Ca₂Ag₄InAl₃ (space group P4̄m2, tetragonal) | DFT-r2SCAN | mean atomic volume: 21.5 Å^3/atom